Simulation summary

- Ge2OS (#115): rev-vdW-DF2 density ρ 4.433 g/cc, average nearest-neighbor distance ⟨d_NN⟩ 2.357 Å, length of lattice vector a 4.137 Å, c-axis lattice parameter 4.232 Å, mean Ge-site bond distance (CN = 4) 2.357 Å
- Pb5C4Ge (#160): rev-vdW-DF2 density ρ 9.252 g/cc, average nearest-neighbor distance ⟨d_NN⟩ 2.237 Å, length of lattice vector a 3.342 Å, c-axis lattice parameter 64.38 Å, d_avg (Pb site to first-shell neighbours) 2.903 Å
- Sc3BiO6 (#155), R3-type order, 38% pairs of dissimilar atoms: PBEsol density ρ 5.843 g/cc, average nearest-neighbor distance ⟨d_NN⟩ 2.098 Å, length of lattice vector a 5.501 Å, c-axis lattice parameter 28.62 Å
- Sn3C2Ge (#186): rev-vdW-DF2 density ρ 6.232 g/cc, average nearest-neighbor distance ⟨d_NN⟩ 2.281 Å, length of lattice vector a 3.797 Å, c-axis lattice parameter 19.33 Å, d_avg (Sn site to first-shell neighbours) 2.270 Å
- CsCl-type TlCl: PBEsol density ρ 7.484 g/cc, average nearest-neighbor distance ⟨d_NN⟩ 3.257 Å, length of lattice vector a 3.761 Å, mean Cl-site bond distance (CN = 8) 3.257 Å; vs measured: density 7.004 g/cm³ (303 K), a = 3.834 Å (CsCl type, 298 K)
- SiGe (#194): PBE density ρ 4.561 g/cc, average nearest-neighbor distance ⟨d_NN⟩ 2.639 Å, length of lattice vector a 3.811 Å, c-axis lattice parameter 5.831 Å, closest interatomic contact involving silicon 2.639 Å
- CdIn (#166): PBE density ρ 7.445 g/cc, average nearest-neighbor distance ⟨d_NN⟩ 3.253 Å, length of lattice vector a 3.253 Å, c-axis lattice parameter 16.59 Å, closest interatomic contact involving indium 3.253 Å
- Sc3InGa2N6 (#12), C2/m-type order, 40% pairs of dissimilar atoms: r²SCAN density ρ 5.949 g/cc, average nearest-neighbor distance ⟨d_NN⟩ 2.183 Å
- CdMn2O4 (Fddd): PBE density ρ 5.499 g/cc, average nearest-neighbor distance ⟨d_NN⟩ 1.966 Å, length of lattice vector a 8.217 Å, b 8.350 Å, c-axis lattice parameter 10.08 Å, mean Cd-site bond distance (CN = 4) 2.189 Å; vs measured: CdMn2O4 (I41/amd): density 5520 kg/m³
- anatase-type ZrO2: PBEsol density ρ 4.796 g/cc, average nearest-neighbor distance ⟨d_NN⟩ 2.067 Å, length of lattice vector a 4.001 Å, c-axis lattice parameter 10.66 Å, mean Zr-site bond distance (CN = 6) 2.093 Å; vs measured: ZrO2 (phase not stated): density 6.1 g/cm³ (ceramic, hot isostatically pressed)
- Hf2TaNbN4 (#25): PBEsol density ρ 13.08 g/cc, average nearest-neighbor distance ⟨d_NN⟩ 2.207 Å, length of lattice vector a 3.032 Å, b 5.463 Å, c-axis lattice parameter 5.266 Å
- stishovite (SiO2): PBE density ρ 4.133 g/cc, average nearest-neighbor distance ⟨d_NN⟩ 1.775 Å, length of lattice vector a 4.234 Å, c-axis lattice parameter 2.693 Å, mean Si-site bond distance (CN = 6) 1.796 Å; vs measured: density 4.289 g/cm³ (stishovite), a = 4.179, c = 2.665 Å (stishovite, 298 K, X-ray diffraction)
- Ga3Al2As5 (R3m): r²SCAN density ρ 4.641 g/cc, average nearest-neighbor distance ⟨d_NN⟩ 2.455 Å, length of lattice vector a 4.011 Å, c-axis lattice parameter 49.12 Å, mean As-site bond distance (CN = 4) 2.456 Å
- Ag4GeSe2S2 (P-421m): PBEsol density ρ 6.383 g/cc, average nearest-neighbor distance ⟨d_NN⟩ 2.437 Å, length of lattice vector a 6.137 Å, c-axis lattice parameter 10.03 Å, mean Ge-site bond distance (CN = 4) 2.330 Å
- PbFCl-type BaFBr: PBEsol density ρ 5.261 g/cc, average nearest-neighbor distance ⟨d_NN⟩ 2.898 Å, length of lattice vector a 4.483 Å, c-axis lattice parameter 7.420 Å, mean Ba-site bond distance (CN = 4) 2.660 Å; vs measured: density 4.96 g/cm³ (291 K), a = 4.508, c = 7.441 Å (PbFCl type, single crystal, X-ray diffraction)
- Ga2Se3 (R-3m): PBE+D3(BJ) density ρ 5.905 g/cc, average nearest-neighbor distance ⟨d_NN⟩ 2.551 Å, length of lattice vector a 3.730 Å, c-axis lattice parameter 26.35 Å, mean Ga-site bond distance (CN = 6) 2.636 Å
- Ta (#225): PBE density ρ 15.95 g/cc, average nearest-neighbor distance ⟨d_NN⟩ 2.987 Å, length of lattice vector a 4.224 Å, closest interatomic contact involving tantalum 2.987 Å; vs measured: Ta (cubic, Im-3m): density 16.6 g/cm³
- BaNi2PAs (#99), ferromagnetic (001) planes stacked antiferromagnetically: PBE density ρ 6.181 g/cc, average nearest-neighbor distance ⟨d_NN⟩ 2.515 Å
- wurtzite InN: PBEsol density ρ 6.940 g/cc, average nearest-neighbor distance ⟨d_NN⟩ 2.153 Å, length of lattice vector a 3.532 Å, c-axis lattice parameter 5.707 Å, mean In-site bond distance (CN = 4) 2.155 Å; vs measured: density 6.88 g/cm³ (hexagonal, 298 K), a = 3.533, c = 5.693 Å (300 K)
- ScTaBO (#187): PBEsol density ρ 8.794 g/cc, average nearest-neighbor distance ⟨d_NN⟩ 2.246 Å, length of lattice vector a 3.150 Å, c-axis lattice parameter 11.11 Å, mean B-site bond distance (CN = 6) 2.273 Å
- LuYFe4 (#216): PBEsol density ρ 9.170 g/cc, average nearest-neighbor distance ⟨d_NN⟩ 2.639 Å, length of lattice vector a 7.067 Å, mean Y-site bond distance (CN = 16) 2.963 Å
- CaAl2ZrO6 (#44): PBEsol density ρ 4.711 g/cc, average nearest-neighbor distance ⟨d_NN⟩ 1.936 Å, length of lattice vector a 5.202 Å, b 7.399 Å, c-axis lattice parameter 5.151 Å, mean Ca-site bond distance (CN = 12) 2.632 Å
- Sn4SiGeAs8 (#6): r²SCAN density ρ 4.831 g/cc, average nearest-neighbor distance ⟨d_NN⟩ 2.496 Å, length of lattice vector a 10.59 Å, b 4.043 Å, c-axis lattice parameter 10.73 Å, angle β between the conventional lattice vectors a and c 118.5 deg
- TiO2 (R-3m): r²SCAN density ρ 1.815 g/cc, average nearest-neighbor distance ⟨d_NN⟩ 1.810 Å, length of lattice vector a 5.911 Å, c-axis lattice parameter 14.48 Å, mean Ti-site bond distance (CN = 4) 1.810 Å; vs measured: TiO2 (phase not stated): density 4.26 g/cm³ (theoretical density)